Ag<sub>2</sub>Cu<sub>3</sub>FeSn<sub>6</sub> in P3m1 | r2SCAN | ΔH<sub>f</sub> 0.1 eV atom⁻¹